{"compound": "SmMgTl", "space_group": "P-62m", "method": "r²SCAN+rVV10", "formation energy [eV per atom]": -0.48}
{"compound": "half-Heusler RhScTe", "method": "DFT (r2SCAN)", "formation energy [eV per atom]": -1.20}